First-principles data

RPBE//rev-vdW-DF2 gives dissociation of adsorbed Si3H8 into SiH3SiHSiH3* and H* on the Ni/Si-terminated (111) surface of NiSi at a Cp precoverage of 1.9 nm⁻² (1.54 nm² of surface per periodic cell) (remark: the saddle has no imaginary mode on a rigid slab; getting through the layer probably has a higher barrier; the reactant is unbound in this method, so this means little) an activation barrier relative to the adsorbed reactant of 0.23 eV.
rev-vdW-DF2 gives O loss from MoO2Br2* to give MoOBr2* and O* on the Si-terminated (110) facet of Mo3Si already carrying 7.4 Cl adatoms per nm² (1.35 nm² of surface per periodic cell) (remark: this method missed its lab check on clean surfaces' barriers; the layer rearranges into a higher form than its reference, and a lower one may exist; the saddle has no imaginary mode on a rigid slab) an activation barrier relative to the adsorbed reactant of 0.60 eV.
rev-vdW-DF2 gives the reaction MoO2Br2* → MoOBr2* + O* on Mo(321) precovered with 6.3 Br per nm² (1.11 nm² cell) (remark: this method missed its lab check on clean surfaces' barriers; the layer rearranges into a higher form than its reference, and a lower one may exist) an activation barrier relative to the adsorbed reactant of 0.48 eV, an apparent activation energy relative to the gas-phase reactant of -3.09 eV and a ΔEa,app (covered − clean), with gas-phase reference states of 3.16 eV.
rev-vdW-DF2 predicts that the SiH2CH3–H bond-breaking step SiH3CH3* → SiH2CH3* + H* on Si-terminated CoSi2(111) with 3.4 acac nm⁻² preadsorbed (1.49 nm² cell, acac: acetylacetonate) (remark: this method missed its lab check on clean surfaces' barriers; the surface itself rearranges; the layer has a lower arrangement that the search missed) has an activation barrier relative to the adsorbed reactant of 0.96 eV.
optB88-vdW//rev-vdW-DF2 gives the reaction SiH3CH3* → CH3* + SiH3* on Si-terminated MnP-type RhSi(011) (axes b < a < c) precovered with 8.8 Cl per nm² (1.58 nm² cell) (remark: the same calculation in rev-vdW-DF2 missed its lab check on clean surfaces' barriers; a pose with a barely broken bond is lower; an adsorbed state may be short-lived; the saddle has no imaginary mode on a rigid slab) an activation barrier relative to the adsorbed reactant of 1.06 eV.
r2SCAN+rVV10//rev-vdW-DF2 gives the reaction CHNH2* → NH2* + CH* on Al/Ru-terminated RuAl(110) (remark: the same calculation in rev-vdW-DF2 missed its lab check; the slab's lower magnetic state isn't used) an activation barrier relative to the adsorbed reactant of 0.42 eV.
rev-vdW-DF2 predicts that AlH3Br* → AlH2Br* + H* on the Al-terminated D0₂₃ ZrAl3(110) surface (remark: this method missed its lab check) has an activation barrier relative to the adsorbed reactant of 0.07 eV.
rev-vdW-DF2 predicts that loss of one I atom from adsorbed Al(CH2CHCH2)I to the surface, forming Al(CH2CHCH2)* and I*, on Al-terminated NiAl(100) (remark: this method missed its lab check) has an activation barrier relative to the adsorbed reactant of 0.03 eV.
rev-vdW-DF2 predicts that the reaction Si3H8* → SiH3SiHSiH3* + H* on Si-terminated PtSi(011) (axes b < a < c) precovered with 3.8 CH2CHCH2 per nm² (1.58 nm² of surface per periodic cell) (remark: this method missed its lab check on clean surfaces' barriers) has an activation barrier relative to the adsorbed reactant of 1.19 eV, a reverse activation barrier from the separately adsorbed products of 1.68 eV, an apparent activation energy relative to the gas-phase reactant of 0.71 eV and a ΔEa,app (covered − clean), with gas-phase reference states of 1.04 eV.
RPBE//rev-vdW-DF2 predicts that the reaction Cu(hfac)(vtms)* → Cu(hfac)* + vtms* on Al-terminated θ-CuAl2(001) precovered with 21.9 Cu per nm² (1.83 nm² cell, hfac: hexafluoroacetylacetonate, vtms: vinyltrimethylsilane, SiC5H12) (remark: the surface itself rearranges; the layer rearranges into a lower form than its reference; it may split as it lands; counts from the reactant's rearranged layer; the layer is metastable; the reactant is unbound in this method, so this means little) has an activation barrier relative to the adsorbed reactant of 0.48 eV.
rev-vdW-DF2 gives the reaction Rh(C2H4)2(acac)* → Rh(C2H4)(acac)* + C2H4* on Rh(111) precovered with 10.2 O per nm² (1.57 nm² cell, acac: acetylacetonate) (remark: this method missed its lab check on clean surfaces' barriers; includes a transfer of charge that depends on the cell, and is probably overstated) an activation barrier relative to the adsorbed reactant of 1.06 eV.
optB88-vdW//rev-vdW-DF2 gives Ir(acac)3* -> Ir(acac)2* + acac* on Ir(111), acac precoverage 1.9 per nm² (1.61 nm² cell, acac: acetylacetonate) (remark: the same calculation in rev-vdW-DF2 missed its lab check on clean surfaces' barriers; an adsorbed state may be short-lived; the barrier may be too high, as the path starts above the reactants' lowest state; DFT didn't follow the whole path) an activation barrier relative to the adsorbed reactant of 2.18 eV.